Calculated properties

Formula & System & Functional & Remark & Result \\
\hline
gaseous SbMe2(OSiMe3) & name: dimethyl(trimethylsiloxo)antimony & CCSD(T)//ωB97X-D3(BJ) & not checked against measurements; the ion is at best metastable & AEA 0.00 eV; vertical detachment energy of the anion 1.21 eV \\
gaseous YCl(NMe2) & name: chloro(dimethylamido)yttrium & ωB97M-V//ωB97X-D3(BJ) & not checked against measurements & AEA 1.08 eV \\
gaseous P(OH)(OiPr) & name: hydroxo(isopropoxo)phosphorus & ωB97M-V//ωB97X-D3(BJ) & not checked against measurements; a ground state's spin is unsure & EA_ad (anion is a loosely bound fragment complex) 0.51 eV \\
gaseous Cr(CO)4 & name: tetracarbonylchromium & PBE0-D3(BJ)//ωB97X-D3(BJ) & - & AEA 1.81 eV \\
gaseous Co(MeCp)(C4H6) & name: (butadiene)(methylcyclopentadienyl)cobalt & B2GP-PLYP-D3(BJ)//ωB97X-D3(BJ) & not checked against measurements; the double hybrid and the other functionals disagree; a ground state's spin is unsure; spin-contaminated & AEA (anion rearranges) -0.88 eV \\
gaseous WCp(CO) & name: carbonyl(cyclopentadienyl)tungsten & CCSD(T)//ωB97X-D3(BJ) & a ground state's spin is unsure; the ion may have a lower form & AEA 1.33 eV \\
gaseous ZrF4(AsH3) & name: (arsine)tetrafluorozirconium & ωB97M-V//ωB97X-D3(BJ) & not checked against measurements & EA_ad (anion is a loosely bound fragment complex) 0.45 eV; vertical detachment energy (VDE) of the anion as a loosely bound fragment complex 2.01 eV \\
gaseous Zr(O)H2 & name: dihydridooxozirconium & CCSD(T)//ωB97X-D3(BJ) & - & AEA 1.39 eV \\
gaseous Ni(O2CH) & name: (formato)nickel & CCSD(T)//ωB97X-D3(BJ) & not checked against measurements; a ground state's spin is unsure; this method's vertical and adiabatic electronic energies are in an impossible order, so at least one is poor & AEA 0.60 eV \\
gaseous SbMe2(OiPr) & name: isopropoxodimethylantimony & r2SCAN-D4//ωB97X-D3(BJ) & not checked against measurements; the ion is at best metastable & AEA -0.06 eV; vertical detachment energy of the anion 0.52 eV \\
gaseous MoCp2 & name: bis(cyclopentadienyl)molybdenum & ωB97M-V//ωB97X-D3(BJ) & - & AEA 0.45 eV \\
gaseous ZrH & name: zirconium monohydride & r2SCAN-D4//ωB97X-D3(BJ) & a ground state's spin is unsure & AEA 0.61 eV \\
gaseous AlH(AsH3) & name: (arsine)hydridoaluminium & B2GP-PLYP-D3(BJ)//ωB97X-D3(BJ) & not checked against measurements; the neutral has a lower form; this method's vertical and adiabatic electronic energies are in an impossible order, so at least one is poor & AEA (anion rearranges) 2.14 eV \\
gaseous In(Me-amd)2 & name: bis(N,N'-dimethylacetamidinato)indium & ωB97M-V//ωB97X-D3(BJ) & not checked against measurements & AEA 1.42 eV \\
gaseous NiMe2(tmeda) & name: dimethyl(tetramethylethylenediamine)nickel & B2GP-PLYP-D3(BJ)//ωB97X-D3(BJ) & not checked against measurements & EA_ad (anion is a loosely bound fragment complex) 0.07 eV; vertical detachment energy (VDE) of the anion as a loosely bound fragment complex 2.25 eV \\
gaseous Hf(NMe2)(OEt) & name: (dimethylamido)(ethoxo)hafnium & CCSD(T)//ωB97X-D3(BJ) & not checked against measurements; more diffuse functions might bind the anion more & AEA 0.03 eV; vertical detachment energy of the anion 0.16 eV \\